Q: What does r2SCAN give for tetragonal Nd2Ti2O7 (neodymium dititanate) (I4/mmm) (remark: 4f moments left out)?
A: The net magnetic moment μ is 0.00 μB per atom.

Q: What does HSE06 give for monoclinic SiSe2 (silicon diselenide) (P2_1/c)?
A: The calculated minimum vertical gap between the valence and conduction bands is 3.34 eV.

Task: estimate the r2SCAN+rVV10 result for orthorhombic Sb2O3 (diantimony trioxide) (Pnma).
Answer: mass density 5.61 g cm⁻³ and E_coh per atom 4.26 eV/atom
Experimentally, Sb2O3 (phase not stated) has a cohesive energy of 4.14 eV per atom (heats of formation). Experimentally, Sb2O3 (valentinite, Pccn) has a density of 5.8 g/cm³.

Q: What does r2SCAN give for orthorhombic F4N2O3Ti3 (Amm2)?
A: The V/N is 14.1 Å3/atom.